Q: What does DFT (r2SCAN) give for mercury incorporated on the aluminum sublattice (Hg_Al) in KAg2AlF6 in R-3 (1 in 4)?
A: The energy of substitution is 10.01 eV.

Task: estimate the vdW-DF-cx result for zinc at a substitutional site (Zn_Ge) in diamond-cubic Ge in Fd-3m (1 in 54) (remark: doubtful: it includes the strain energy of another functional's geometry).
Answer: energy of substitution 0.67 eV

Task: estimate the r2SCAN+D3(BJ)+SOC result for Cd substituting for Li in KLi2AcBi2 in P-3m1 (1 in 8) (remark: doubtful).
Answer: energy of substitution 1.17 eV

Q: What does hybrid DFT (HSE06) give for O substituting for F (site 1 of 3) in CuZnF5 in C2/c (1 in 20) (remark: not the ground state)?
A: The energy of substitution is 2.82 eV.

Q: What does DFT (r2SCAN) give for tellurium incorporated on the selenium sublattice (Te_Se) in Pb5SnS5Se in P3m1 (1 in 4)?
A: The energy of substitution is 0.51 eV.

Q: What does PET-OMAD-S (machine-learned potential) give for Pb substituting for Bi in Ba5Sn2Bi in Fmmm (1 in 4)?
A: The energy of substitution is 0.86 eV.

Task: estimate the hybrid DFT (HSE06) result for Pt substituting for Cu in Pd3CuGa2 in P4/mmm (1 in 4).
Answer: energy of substitution 0.11 eV

Task: estimate the hybrid DFT (HSE06) result for nitrogen incorporated on the oxygen sublattice (N_O) (4-fold site) in NaBa2Ta3O9 in P-3m1 (1 in 18).
Answer: energy of substitution 2.32 eV

Q: What does DFT (PBEsol) give for mercury incorporated on the cadmium sublattice (Hg_Cd) in wurtz-stannite Ag2CdGeS4 (1 in 4)?
A: The energy of substitution is 0.88 eV.

Task: estimate the PET-OMAD-S (machine-learned potential) result for boron incorporated on the carbon sublattice (B_C) (next to 3 Nb and 1 Si) in TaNb2SiC4 in P3m1 (1 in 16).
Answer: energy of substitution 1.01 eV

Task: estimate the hybrid DFT (HSE06) result for Ga substituting for Ge in Cu2GeSSe2 in Cm (1 in 5).
Answer: energy of substitution -0.98 eV

Task: estimate the hybrid DFT (HSE06) result for silver incorporated on the iridium sublattice (Ag_Ir) in Y2IrPd3Ga4 in P-4m2 (1 in 4).
Answer: energy of substitution 1.27 eV